Simulation summary

| Crystal | Space group | Functional | Remark | Enthalpy of formation [eV/atom] |
|---|---|---|---|---|
| Rh2TiGe | No. 225 | SevenNet-0 (machine-learned potential) | - | -0.77 |
| Ti3PtO | No. 221 | DFT-r2SCAN | - | -1.64 |
| Ti2Ta2Se7Te | No. 6 | DFT (LDA) | doubtful: it includes the strain energy of another functional's geometry | -0.92 |
| AuTePSe | No. 160 | DFT (LDA) | doubtful: it includes the strain energy of another functional's geometry | 0.27 |